Computed values

Compound	Symmetry	Case	Theory	Remark	Result
Ge₂SbAuTe₅	No. 156	+2% biaxial strain in the (0001) plane, other dimensions held	LDA	-	density of states within about 0.2 eV of the Fermi level 0.652 states/eV per atom
InTe	-	sheet	LDA	-	electron affinity 4.0 eV
CoTiNi₂Ge₄	No. 6	-	PBE	-	volume 15 Å³/atom
alpha-CsSnI₃	-	-1.6% uniaxial strain along [001]	PBEsol	-	theoretical band gap 0.0 eV
ordered Al₀.₅Ga₀.₅P	No. 156	-	PBEsol	-	hole mass (harmonic mean over directions) 0.322 m_e
ordered Sn₀.₅Ge₀.₅Te	No. 123	-	PBE	doubtful	shear modulus (Hill average) 32.50 GPa; Young's modulus (Hill average) 77.96 GPa; elastic constant C11 84.33 GPa; elastic constant C12 45.06 GPa; elastic constant C13 1.42 GPa; elastic constant C33 124.5 GPa
Ta₂WCo₉	No. 160	-	EAM (force field)	-	shear modulus (Hill average) 47.89 GPa; Young's modulus (Hill average) 133.6 GPa; elastic constant C11 285.3 GPa; elastic constant C12 225.7 GPa; elastic constant C13 139.0 GPa; elastic constant C33 336.0 GPa
Cu3TaSe3S	R3m	+0.5% biaxial strain in the (11-20) plane	PET-OMAD-S (machine-learned potential)	-	energy relative to the unstrained cell 0.257 meV/atom; mean in-plane stress, positive in tension 0.372 GPa